{"formula": "the gas-phase dissociative ionization e⁻ + SnHMe3 → SnHMe2⁺ + CH3 + 2 e⁻", "xc": "PBE0-D3(BJ)//ωB97X-D3(BJ)", "remark": "not checked against measurements", "0 K thermochemical threshold energy [eV]": 9.54}
{"formula": "oxygen vacancy with 2 incorporated fluorine atoms near the interface of amorphous HfO2 on amorphous InGa3Zn2O8", "case": "2.0 angstroms inside the HfO2 (amorphous) from interface 1", "xc": "DFT-HSE06", "remark": "one site in one model; a metastable level; the glass itself may hold the carrier; includes a wider rearrangement of the stack; this method missed its lab check", "defect level (+2/+1) above EV of a-InGa3Zn2O8 [eV]": 2.05}
{"formula": "body-centered cubic Ta", "case": "cell and coordinates from the r²SCAN meta-GGA", "xc": "DFT-HSE06", "Sharvin conductance per unit area through the (001) plane [×10¹⁵ S/m²]": 1.72, "Sharvin conductance per unit area through the (110) plane [×10¹⁵ S/m²]": 1.65, "Sharvin conductance per unit area through the (111) plane [×10¹⁵ S/m²]": 1.66}
{"formula": "bare C54-TiSi2(001) slab", "case": "reaction Hf(NMe2)4 → C8H23HfN4* + H* (by C-H scission; Hf(NMe2)4 = tetrakis(dimethylamido)hafnium), 1.57 nm² surface unit cell, gas-phase pressure of 10 Pa", "xc": "transition-state theory on r2SCAN+rVV10", "remark": "this method missed its lab check on sticking probabilities; assumes that the H is carried off; the slab has a lower form; with estimated vibrations", "log10 of net reaction events per site per second at 150 °C, disregarding competing reactions": 1.1, "log10 of net reaction events per site per second at 250 °C, disregarding competing reactions": 3.3, "log10 of net reaction events per site per second at 350 °C, disregarding competing reactions": 4.0, "log10 of net reaction events per site per second at 450 °C, disregarding competing reactions": 4.0}
{"formula": "reaction MoO2(acac)2* + O* → MoO2(CH3C(O)CHC(CH2)O)(acac)* + OH* on Mo(111)", "case": "acac: acetylacetonate", "xc": "r2SCAN+rVV10//rev-vdW-DF2", "remark": "the same calculation in rev-vdW-DF2 missed its lab check", "energy barrier measured from the isolated adsorbed reactants [eV]": 0.70}
{"formula": "SiBr2Cl2/t-MoSi2(112) (Si-terminated)", "xc": "optB88-vdW//rev-vdW-DF2", "remark": "the same calculation in rev-vdW-DF2 missed its lab check on binding energies", "adsorption free energy in the harmonic approximation at 200 °C and 10 Pa [eV]": 0.70, "adsorption free energy in the harmonic approximation at 300 °C and 10 Pa [eV]": 0.96, "adsorption free energy in the harmonic approximation at 400 °C and 10 Pa [eV]": 1.21}
{"formula": "amorphous Si2N2O network", "case": "reaction Si-N + H2O → Si-OH + H-N of one molecule with one Si-N bond, product, from one representative scissile bond (1.75 Å) with the attacked Si centre bound to 4 N and the leaving-group N bound to 3 Si at 90° and 151° to the scissile bond", "xc": "r2SCAN+rVV10", "remark": "a learned potential made the glass", "Si···N separation of the attacked centre and the leaving atom [angstrom]": 2.84, "Si(attacked)–O(molecule) distance [angstrom]": 1.62, "separation between the incoming molecule's O and the transferred H [angstrom]": 2.47, "distance between the leaving N and the transferred H [angstrom]": 1.02}
{"formula": "thermal ALD of CuAl2 on Al-terminated θ-CuAl2(001) from Cu(hfac)2, then Al(CH3)3, then H2", "case": "doses: 10 Pa for 2 s then 100 Pa for 10 s then 100 Pa for 10 s, with 5 s purges, hfac: hexafluoroacetylacetonate", "xc": "a mean-field microkinetic model on rev-vdW-DF2 (worse than guessing on published processes)", "remark": "this model missed its lab check; the precursor already loosens a ligand as it lands; the model has no sink for the precursor's carbon, so any that stays limits growth; saturation is unsure, as dense layers rebuild the surface; no growth of CuAl2, with solid C favoured; that may be false, as this functional puts deposition too far uphill", "net areal density of Al atoms added per cycle at 300 °C [atoms/nm²]": 0.049, "net areal density of Cu atoms added per cycle at 300 °C [atoms/nm²]": 0.10}